Computed values

Task: estimate the HSE06 ΔSCF on r²SCAN+rVV10 geometries result for a surface Hf atom (bonded to 4 O and 2 F; 1.1 Å below the surface's top heavy atom; one of 4 alike) of HfO2(001) (monoclinic, fluorinated, bridging F: 7.6 nm⁻²) (remark: its lab check passed, but had no case like this; one of several forms of this termination; the surface is metastable, as it has a lower form; less sure for a transition metal in a compound).
Answer: core-level Hf 4f7/2 binding-energy shift (relative to the substrate's own line) 0.18 eV